When the reaction Zr(NMe2)4 → Zr(NMe2)3* + NMe2* (Zr(NMe2)4 = tetrakis(dimethylamido)zirconium) on pristine Mo(110) (1.12 nm² slab cell, gas phase at 10 Pa) is calculated with transition-state theory on r2SCAN+rVV10 (remark: this method missed its lab check on sticking probabilities; a higher saddle may lie on the way; crowded by its periodic images; the product can fall back, so it assumes a further step that takes 1 s), the base-10 logarithm of the per-site net rate in s⁻¹ at 150 °C, assuming no competing reactions is 2.7, the base-10 logarithm of the per-site net rate in s⁻¹ at 250 °C, assuming no competing reactions is 2.4, the base-10 logarithm of the per-site net rate in s⁻¹ at 350 °C, assuming no competing reactions is 2.2 and the base-10 logarithm of the per-site net rate in s⁻¹ at 450 °C, assuming no competing reactions is 2.0.
We ran transition-state theory on r2SCAN+rVV10 on the reaction HfCp(NMe2)3 → C11H22HfN3* + H* (by C-H scission; HfCp(NMe2)3 = (cyclopentadienyl)tris(dimethylamido)hafnium) at a full inhibitor layer of 1-hexyne (bound by BuCCH → C6H9* + ½ H2; 5.4 per nm²) on bare W(110) (1.48 nm² cell, gas at 10 Pa) (remark: not checked against measurements; from a constrained structure, not a true saddle; the final products' energy is unknown; with estimated vibrations) and found that its base-10 logarithm of the per-site net rate in s⁻¹ at 150 °C, assuming no competing reactions is -59.5, its base-10 logarithm of the per-site net rate in s⁻¹ at 250 °C, assuming no competing reactions is -49.5 and its base-10 logarithm of the per-site net rate in s⁻¹ at 350 °C, assuming no competing reactions is -42.7.
We ran transition-state theory on optB88-vdW//r2SCAN+rVV10 on the reaction O-H* + Ta(NtBu)(NMe2)3 → O-Ta(NtBu)(NMe2)2* + HNMe2 (Ta(NtBu)(NMe2)3 = (tert-butylimido)tris(dimethylamido)tantalum) on methylated amorphous SiO2 (a model of SiOCH), with 2.8 Si-CH3 and 1.4 OH per nm² (1.45 nm² cell, gas at 10 Pa) (remark: r2SCAN+rVV10 missed its lab check on sticking probabilities; an upper limit; no saddle was found; one patch of a glass that a learned potential made; the slab may have a lower form) and found that its base-10 logarithm of the per-site net rate in s⁻¹ at 150 °C, assuming no competing reactions is 4.1, its base-10 logarithm of the per-site net rate in s⁻¹ at 250 °C, assuming no competing reactions is 4.1, its base-10 logarithm of the per-site net rate in s⁻¹ at 350 °C, assuming no competing reactions is 4.0 and its base-10 logarithm of the per-site net rate in s⁻¹ at 450 °C, assuming no competing reactions is 4.0.
When the reaction Hf(NMe2)4 → C8H23HfN4* + H* (by C-H scission; Hf(NMe2)4 = tetrakis(dimethylamido)hafnium) at a full inhibitor layer of butanethiol (bound by BuSH → C4H9S* + ½ H2; 5.6 per nm²), less one molecule per cell, on pristine Cu(110) (1.08 nm² slab cell, gas phase at 10 Pa) is calculated with transition-state theory on rev-vdW-DF2//r2SCAN+rVV10 (remark: not checked against measurements; a product has no bond to the surface, and might desorb; assumes that the H is carried off; the inhibitors move aside, over an unknown barrier; with estimated vibrations), the base-10 logarithm of the per-site net rate in s⁻¹ at 150 °C, assuming no competing reactions is -23.9, the base-10 logarithm of the per-site net rate in s⁻¹ at 250 °C, assuming no competing reactions is -20.4 and the base-10 logarithm of the per-site net rate in s⁻¹ at 350 °C, assuming no competing reactions is -18.0.